{"formula": "BCRhY", "sg": "P4/nmm", "case": "neutral native rhodium interstitial, supercell size: 32 atoms", "xc": "r2SCAN", "DOS near EF (about ±0.4 eV) [states/eV per atom]": 0.407}
{"formula": "scandium platinum copper germanide (Sc3Pt3CuGe2)", "sg": "P-62m", "xc": "HSE06", "DOS near EF (about ±0.2 eV) [states/eV per atom]": 0.358}
{"formula": "FeRh2Al3", "sg": "P4/mmm", "case": "neutral Rh vacancy, 24-atom cell, from the pure elements", "xc": "r2SCAN", "ΔEf [eV]": 2.50}
{"formula": "LaRuCoB2", "sg": "I-4m2", "case": "neutral B-on-Ru antisite, 25-atom cell, from the pure elements", "xc": "r2SCAN", "ΔEf [eV]": 2.69}